Compound  Case  Method  Remark  Result
MgZnO2, Pmc2₁ phase, with 6.25% of Zn replaced by Sb (1.3 × 10^21 cm^-3)  ordered alloy, periodic neutral dopants, undoped r2SCAN lattice, site symmetry m, no SOC  r²SCAN  not checked against measurements; another form is close in energy, and other methods may prefer it  retained spectral weight (unfolded band, Fermi surface) 64 %; proportion of the band's wavefunction weight on Sb sites at E = EF 15 %; contribution of the replaced host atom to the band at the Fermi surface before doping 1.9 %
As-doped ZnSe (F-43m, 6.25% of Se sites substituted, 1.4×10²¹ cm⁻³)  regularly spaced neutral dopants, constrained to the pristine r2SCAN cell, no SO coupling  TASK on r2SCAN geometries  not checked against measurements  retained spectral weight (unfolded band, Fermi surface) 58 %; proportion of the band's wavefunction weight on As sites at E = EF 20 %; contribution of the replaced host atom to the band at the Fermi surface before doping 4.8 %